Simulation summary

We ran r2SCAN meta-GGA on TlAl3S5 in C2/m and found that its E_above_hull is 42 meV atom⁻¹, its E<sub>coh</sub> is 4.21 eV atom⁻¹, its theoretical density is 4.19 g/cm^3 and its formation energy with SOC is -1.119 eV atom⁻¹.